DFT results

Sb₄S₃Se₃ [Pmc2₁, No. 26], +3.6% uniaxial strain along [001], other dimensions held by MACE-MPA-0+D3(BJ) (machine-learned potential) -> energy relative to the unstrained cell 3.322 meV/atom, uniaxial stress, positive in tension 1.061 GPa
TaNbO₄ [Pmmm, No. 47], +1.2% uniaxial strain along [010] by SevenNet-0 (machine-learned potential) -> energy relative to the unstrained cell 2.059 meV/atom, uniaxial stress, positive in tension 4.570 GPa
MgZnO₂ [R3̄m, No. 166], +4.5% uniaxial strain along [0001] by MACE-MPA-0 (machine-learned potential) -> energy relative to the unstrained cell 15.74 meV/atom, uniaxial stress, positive in tension 11.33 GPa
Zn₄S₃Se [P3m1, No. 156], +3.6% shear strain between [0001] and [1-100] by DFT-PBE -> energy relative to the unstrained cell 2.280 meV/atom, shear stress 0.968 GPa
Ga₃AlAs₄ [Pm, No. 6], -1% biaxial strain in the (001) plane by DFT-PBEsol -> energy relative to the unstrained cell 2.447 meV/atom, mean in-plane stress, positive in tension -1.698 GPa
BaSrF₄ [Pmn2₁, No. 31], +3.6% shear strain between [010] and [100] by PET-OMat-S (machine-learned potential) -> energy relative to the unstrained cell 1.787 meV/atom, shear stress 0.916 GPa
tetragonal perovskite BaTiO₃, +2% uniaxial strain along [100] by DFT-PBEsol -> energy relative to the unstrained cell 3.540 meV/atom, uniaxial stress, positive in tension 4.407 GPa
SiGe [Cm, No. 8], -1.2% uniaxial strain along [010] by DFT-PBEsol -> energy relative to the unstrained cell 1.441 meV/atom, uniaxial stress, positive in tension -1.764 GPa
CdSnO3 [R32], +1.6% biaxial strain in the (11-20) plane by CHGNet 0.3.0 (machine-learned potential) -> energy relative to the unstrained cell 2.586 meV/atom, mean in-plane stress, positive in tension 1.931 GPa
TaMoS2Se2 [P-6m2], +3% biaxial strain in the (0001) plane by PBE+D3(BJ) -> energy relative to the unstrained cell 23.66 meV/atom, mean in-plane stress, positive in tension 6.494 GPa
InSe, 2D sheet, +1.6% uniaxial strain in its plane, at right angles to a shortest lattice vector by DFT-PBE -> energy relative to the unstrained cell 1.293 meV/atom, uniaxial stress, positive in tension 0.717 N/m
In₃PAsSb [Imm2, No. 44], +1.5% biaxial strain in the (100) plane, other dimensions held by DFT-PBE -> energy relative to the unstrained cell 4.575 meV/atom, mean in-plane stress, positive in tension 1.559 GPa